DFT results

[r2SCAN] amorphous GaZnO_x (Ga/Zn = 5/1), O atom (bonded to 3 Ga; 2.89 Å from the defect) at an O vacancy (charge +2; the missing O was bonded to 2 Ga and 1 Zn; nearest metals Ga at 2.0 Å, Ga at 2.1 Å, Zn at 2.5 Å, Ga at 3.6 Å and Zn at 3.7 Å) (remark: not checked against measurements; a learned potential made the glass; without the cell's charged background, about 0.2 eV higher per unit of positive charge; with the core hole its sign may differ): initial-state O 1s binding-energy shift (relative to its element's mean in the defect-free film) = 0.99 eV, initial-state O 1s binding-energy shift (relative to the same atom without the defect) = 0.22 eV
[r2SCAN-D4/SMD//B3LYP-D4] aqueous cleavage of the Si-C bond of Si(OH)2-CH2 in the ring Si(OH)2CH2(SiH2CH2) (a cluster model of SiC or SiCO) by HF, 3 further explicit waters, etchant at 1 mol/L, associative path (remark: this method missed its lab check): Gibbs energy barrier at 25 °C (largest rise from the reactants or any minimum reached first) = 83.9 kJ/mol, log10 of the Eyring rate per bond in s⁻¹ (25 °C, 1 mol/L of etchant) = -1.9
[PBEsol] wurtzite ZnO with gallium substituted on 8.33% of cation sites and a compensating cation-vacancy concentration of 4.17% of cation sites, stress-free, one quasi-random Zn42Ga4O48 cell, uniform polarization reversal through the layered hexagonal structure (remark: not checked against measurements): switching barrier = 94.0 meV per formula unit, energy of the reversed state relative to the start, with the dopants left in place = 1.1 meV per formula unit
[HSE06 ΔSCF on r2SCAN geometries] monoclinic HfO2, substitutional Ta on the Hf site next to substitutional Sr on the Hf site (TaHf–SrHf), charge -1, atom: Ta with 7 O at 1.90 to 2.25 Å, part of the defect (remark: such values missed their lab check, which had only other elements; the frozen core may make Ta's shifts 10 to 20% too large): core-level Ta 4f binding-energy shift (relative to Ta on Hf's site at charge +1) = -0.65 eV
[HSE06] La-W co-doped m-HfO2 (P21/c), 6.25 cat% La and 3.12 cat% W, stress-free, one quasi-random Hf29La2WO64 cell: mean static permittivity (at fixed strain) = 19.0, lowest principal static permittivity (at fixed strain) = 15.4, middle principal static permittivity (at fixed strain) = 19.5, highest principal static permittivity (at fixed strain) = 22.2
[RPBE on r2SCAN geometries] NbSi2 in P6222, no. 180, Mg at an interstitial site (Mg_i) (remark: not checked against measurements; it pushes an atom of Si off its site): solution energy (against bulk Mg) = 4.42 eV
[r2SCAN] Mo3Al in Pm-3n, Zn migration by the vacancy mechanism, on Mo's site, paired with a vacancy of Mo (remark: not checked against measurements): solute-vacancy binding energy (positive if they attract) = 0.87 eV
[r2SCAN] amorphous InZnO_x (In/Zn = 5/1), In atom (bonded to 5 O at 2.07 to 2.23 Å), defect-free, quenched sample 4 (remark: such values missed their lab check, which had only other elements; a learned potential made the glass): quadrupole coupling C_Q of ¹¹⁵In = -141 MHz, field-gradient asymmetry η = 0.31
[r2SCAN on HSE06 geometries] beta-Ga2O3, substitutional Ca on the Ga site next to substitutional C on the O site (CaGa–CO), charge 0, spin 1/2, on the O site with 3 Ga at a mean 1.91 Å and the Ga site with 6 O at a mean 2.00 Å, about C1 symmetry, nucleus: Ga with 6 O at 1.90 to 2.08 Å, 4.45 Å from the atom with the most spin (remark: the isotropic part lacks core polarization; in a test radical the isotropic part was over 25% off the all-electron value): isotropic ⁶⁹Ga hyperfine coupling a = 25.6 MHz, axial ⁶⁹Ga hyperfine coupling b (A∥ = a + 2b) = 1.44 MHz
[r2SCAN+rVV10] amorphous GeSe network, reaction Ge-Ge + CH3OH → Ge-OCH3 + H-Ge of one molecule with one Ge-Ge bond, at one 2.6 Å bond picked as typical, with the attacked Ge bonded to 3 Se and 1 Ge, and the leaving Ge to 2 Se and 1 Ge at angles of 94° and 103° to the bond, before the molecule comes (remark: a learned potential made the glass): Bader charge of the attacked Ge = 0.64 e, Bader charge of the leaving Ge = 0.52 e
[r2SCAN+rVV10] H:Si0.5Ge0.5(100)-(2×1) with both atoms of every dimer singly H-terminated, surface Ge atom (bonded to 2 Ge; 0.4 Å above the adsorbate-free surface's top heavy atom) beside intact adsorbed CH2, coverage 0.82 per nm² (remark: one random arrangement of the alloy; partly dissociated, with a bond stretched by over 18%; at best metastable, as a reacted form is lower; a bond of the surface opens): shortest bond length Ge-Ge = 2.51 Å, longest bond length Ge-Ge = 2.52 Å
[r2SCAN] an O vacancy with added F near the interface of amorphous HfO2 on amorphous SiO2, 1.5 Å into the amorphous SiO2 from interface 1 (remark: one site in one model; not checked against measurements): passivation reaction energy (negative if exothermic) exchanging atoms with F2 molecules (Fermi level at mid-gap of amorphous HfO2) = -5.29 eV, passivation reaction energy (negative if exothermic) from HF, releasing 1/2 H2 (Fermi level at mid-gap of amorphous HfO2) = -2.47 eV